First-principles data

Calculations on the gas-phase dissociative ionization e⁻ + ScMe2 → ScMe + CH3⁺ + 2 e⁻ with PBE0-D3(BJ)//ωB97X-D3(BJ) (remark: not checked against measurements) yield a thermochemical onset at 0 K of 12.63 eV.